HSE06 gives monoclinic Zr2TiSe6 [C2/m] (remark: doubtful: it includes the strain energy of another functional's geometry) a formation energy of -1.4 eV per atom.

MACE-MPA-0 (machine-learned potential) gives cubic Ba2NbSnO6 [Fm-3m] a volume of 15 Å³ per atom.

r²SCAN gives tetragonal Zr2Pt2AlSb [I-42d] (on the lattice of Zr2Ni2AlSb) a lowest optical phonon at the zone centre (negative if imaginary) of 113.8 cm⁻¹.

revM06 predicts that Ca2C [Fm-3m] has a calculated band gap of 2.2 eV.